When a perfect crystal of bcc Mo (uniaxial tensile strain perpendicular to (112) at 0 K, no Poisson contraction or shear, minimal cell precluding slip, positive in tension) is calculated with DFT (PBEsol), the normal component of stress at 18% extension is 39.9 GPa, the normal component of stress at 21% extension is 41.9 GPa, the normal component of stress at 24% extension is 43.4 GPa, the normal component of stress at 27% extension is 44.5 GPa, the normal component of stress at 30% extension is 45.1 GPa and the normal component of stress at 33% extension is 45.5 GPa. When the Σ3 (111)[1-10] symmetric tilt grain boundary in bcc W (pulled along its normal at 0 K with the lateral lattice held, 30-site bicrystal 4.5 Å across at its narrowest with boundaries 14 Å apart, 450 eV cutoff, strain counted from the clean bicrystal's length, tension positive) is calculated with RPBE, the normal component of stress at 18% extension is 38.9 GPa, the normal component of stress at 21% extension is 41.2 GPa and the normal component of stress at 22.5% extension is 41.9 GPa. When the Σ5 (210)[001] symmetric tilt grain boundary in fcc Al (pulled along its normal at 0 K with the lateral lattice held, 32-site bicrystal 4.0 Å across at its narrowest with boundaries 15 Å apart, 450 eV cutoff, strain counted from the clean bicrystal's length, tension positive) is calculated with RPBE, the normal component of stress at 0% extension is 0.1 GPa, the normal component of stress at 3% extension is 2.7 GPa, the normal component of stress at 6% extension is 4.9 GPa, the normal component of stress at 9% extension is 6.7 GPa, the normal component of stress at 12% extension is 7.5 GPa and the normal component of stress at 15% extension is 8.2 GPa.